TaMo8 (space group I4/mmm), (110) facet, 20.0 Å thick film | r²SCAN | surface energy 3.06 J/m^2